We ran PBE0-D3(BJ)/SMD//B3LYP-D4 on the aqueous cleavage of the Si-Si bond of Si(SiH3)(SnH3)(OH)-SiH3 (a cluster model of SiGeSn) by HF (3 further explicit waters, etchant at 1 mol/L, associative path) (remark: this method missed its lab check; a structure keeps a stray imaginary mode) and found that its Gibbs energy barrier at 25 °C (largest rise from the reactants or any minimum reached first) is 98.2 kJ/mol and its log10 of the Eyring rate per bond in s⁻¹ (25 °C, 1 mol/L of etchant) is -4.4.
We ran ωB97M-V/SMD//B3LYP-D4 on the acid hydrolysis of the Si–C bond in Si(OH)₃-CH₂SiH₃ (a cluster model of SiC or SiCO) by H₃O⁺ in aqueous solution (4 additional explicit water molecules, 1 M etchant, direct pathway without adduct formation) (remark: this method missed its lab check; probably too high, as the hydronium must stay beside the bond) and found that its Gibbs energy barrier at 25 °C (largest rise from the reactants or any minimum reached first) is 160.7 kJ/mol, its log10 of the Eyring rate per bond in s⁻¹ (25 °C, 1 mol/L of etchant) is -15.4 and its log10 of the second-order Eyring rate constant per bond in L mol⁻¹ s⁻¹ (25 °C, dilute limit) is -15.4.
When the tin-oxo resist model compound Sn(CH₃)(OH)₂-OSn(OH)₂CH₃ undergoing Sn–O cleavage by H₃PO₄ in aqueous medium (3 additional explicit water molecules, 1 M etchant, alternative to the lowest pathway found, incoming group binds to the metal first) is calculated with ωB97M-V/C-PCM//B3LYP-D4 (remark: this method missed its lab check; rough, as a constrained structure stands in for a saddle; the metal has fewer neighbors than in many solids, so may react far more easily than its film; the metal may hold too few waters; ωB97M-V's barriers on metals are below measured ones; forms with a further bridge, which can be much lower, were left out), the Gibbs energy barrier at 25 °C (largest rise from the reactants or any minimum reached first) is 53.2 kJ/mol.
When the HF-facilitated reaction of water with Si(SiH₃)F₂-SiH₃ (a silicon cluster model) that breaks the Si–Si bond in aqueous solution (3 additional explicit waters, etchant concentration 1 mol/L, associative mechanism, alternative to the lowest-energy path located) is calculated with LC-ωPBE-D3(BJ)/SMD//B3LYP-D4 (remark: this method missed its lab check), the Gibbs energy barrier at 25 °C (largest rise from the reactants or any minimum reached first) is 116.0 kJ/mol.
When Ge–O bond cleavage in Ge(OH)₃-OSi(OH)₃, a cluster model of oxidized SiGe, via acidic hydrolysis with H₃O⁺ in aqueous solution (3 additional explicit water molecules, 1 M etchant, associative mechanism) is calculated with ωB97M-V/C-PCM//B3LYP-D4 (remark: this method missed its lab check; probably too high, as the hydronium must stay beside the bond), the Gibbs energy barrier at 25 °C (largest rise from the reactants or any minimum reached first) is 72.7 kJ/mol and the log10 of the Eyring rate per bond in s⁻¹ (25 °C, 1 mol/L of etchant) is 0.1.
We ran LC-ωPBE-D3(BJ)/SMD//B3LYP-D4 on the aqueous cleavage of the Si-N bond of SiF3-N(SiH3)2 (a cluster model of silicon nitride) by water (helped by HF) (3 further explicit waters, etchant at 1 mol/L, an alternative to the lowest path found, associative path) (remark: this method missed its lab check; a structure keeps a stray imaginary mode; ωB97M-V's Si-N barriers are far below those from measured etch rates) and found that its Gibbs energy barrier at 25 °C (largest rise from the reactants or any minimum reached first) is 71.8 kJ/mol.
We ran ωB97M-V/C-PCM//B3LYP-D4 on the reaction of the OH⁻ anion with Ga(OH)₂(H₂O)–NH₂ (model compound for GaN) that cleaves the Ga–N linkage in water (extra explicit H2O: 3, etchant: 1 mol/L, reaction type: hydrolysis) (remark: this method missed its lab check; the metal has fewer neighbors than in many solids, so may react far more easily than its film; the metal may hold too few waters; ωB97M-V's barriers on metals are below measured ones) and found that its Gibbs energy barrier at 25 °C (largest rise from the reactants or any minimum reached first) is 0.0 kJ/mol and its log10 of the Eyring rate per bond in s⁻¹ (25 °C, 1 mol/L of etchant) is 12.8.
When the reaction of aqueous HF with Si(GeH₃)₂F-H (a cluster model of SiGe) that breaks the Si-H bond (3 additional explicit water molecules, 1 M etchant, associative mechanism) is calculated with ωB97M-V/SMD//B3LYP-D4 (remark: this method missed its lab check), the Gibbs energy barrier at 25 °C (largest rise from the reactants or any minimum reached first) is 64.5 kJ/mol, the log10 of the Eyring rate per bond in s⁻¹ (25 °C, 1 mol/L of etchant) is 1.5 and the log10 of the second-order Eyring rate constant per bond in L mol⁻¹ s⁻¹ (25 °C, dilute limit) is 1.5.
We ran DLPNO-CCSD(T)/CBS//B3LYP-D4 plus ωB97M-V/SMD solvation on the oxidation of the Ge–Si bond in the SiGe cluster model GeH₂(SiH₃)-SiH₃ by HO₂⁻ in water (3 additional explicit water molecules, 1 M etchant, stepwise oxidation) (remark: this method missed its lab check; ωB97M-V's barriers for Ge and SiGe are far above those from measured etch rates) and found that its Gibbs energy barrier at 25 °C (largest rise from the reactants or any minimum reached first) is 38.1 kJ/mol and its log10 of the Eyring rate per bond in s⁻¹ (25 °C, 1 mol/L of etchant) is 6.1.
When the reaction of the OH⁻ anion with Si(OH)₂F–OSiH₃ (model compound for SiO₂) that cleaves the Si–O linkage in water (3 additional explicit waters, etchant concentration 1 mol/L, associative mechanism, alternative to the lowest-energy path located) is calculated with ωB97M-V/SMD//B3LYP-D4 (remark: this method missed its lab check), the Gibbs energy barrier at 25 °C (largest rise from the reactants or any minimum reached first) is 61.3 kJ/mol.
We ran DLPNO-CCSD(T)/CBS//B3LYP-D4 plus ωB97M-V/SMD solvation on the aqueous cleavage of the Si-N bond of SiF3-NH2 (a cluster model of silicon nitride) by HF with H3O⁺ (3 further explicit waters, etchant at 1 mol/L, its parts already together, a second alternative to the lowest path found, associative path) (remark: this method missed its lab check; rough, as a constrained structure stands in for a saddle; ωB97M-V's Si-N barriers are far below those from measured etch rates) and found that its Gibbs energy barrier at 25 °C (largest rise from the reactants or any minimum reached first) is 72.6 kJ/mol.
We ran DLPNO-CCSD(T)/CBS//B3LYP-D4 plus ωB97M-V/SMD solvation on the reaction of aqueous HF with Si(GeH₃)(OH)₂-H (a cluster model of SiGe) that breaks the Si-H bond (3 additional explicit water molecules, 1 M etchant, associative mechanism) (remark: this method missed its lab check) and found that its Gibbs energy barrier at 25 °C (largest rise from the reactants or any minimum reached first) is 75.8 kJ/mol and its log10 of the Eyring rate per bond in s⁻¹ (25 °C, 1 mol/L of etchant) is -0.5.